First-principles data

WRuCoIr (Pmmm) was studied in PET-OMat-S (machine-learned potential), where its formation enthalpy equals -0.14 eV/atom.